First-principles data

Calculations on the (11-20) surface of HfNbCSn [#164] (film 4.9 angstroms in thickness) with SG4 yield a density of states within about 0.2 eV of the Fermi energy of 0.710 states/eV per atom.

Calculations on the (010) surface of Ti6VRh5 [Cmmm] (12.9 Å film) with DFT (r2SCAN) yield a density of states within about 0.2 eV of the Fermi energy of 0.799 states/eV per atom.

Calculations on HfTaS2Se2 [Cm] with HSE06+D3(BJ) yield a density of states within about 0.2 eV of the Fermi energy of 0.292 states/eV per atom.

With PBEsol+SOC, we obtain for EuRhSi$_3$ [#107] a density of states within about 0.2 eV of the Fermi energy of 0.966 states/eV per atom, a max. atomic spin moment m$_s$ of 6.364 μ_B and a largest orbital moment magnitude on any atom of 0.450 μ_B.

Calculations on the (101) surface of HfTa4Si3 [I4/mcm] (9.0 Å film) with HISS yield a density of states within about 0.2 eV of the Fermi energy of 0.331 states/eV per atom.

Calculations on the (100) surface of CoPd$_3$ [#139] (film 7.6 angstroms in thickness) with DFT-LDA yield a density of states within about 0.2 eV of the Fermi energy of 1.558 states/eV per atom, a spin polarization around the Fermi energy of -64.71 % and a max. atomic spin moment m$_s$ of 2.077 μ_B.

With DFT (r2SCAN), we obtain for the (010) surface of CaYPt$_2$ [#38] (film 9.6 angstroms in thickness) a density of states within about 0.2 eV of the Fermi energy of 0.528 states/eV per atom.

Calculations on the (110) surface of Nb$_2$Au$_3$ [#139] (film 6.1 angstroms in thickness) with hybrid DFT (HSE06) yield a density of states within about 0.2 eV of the Fermi energy of 0.581 states/eV per atom.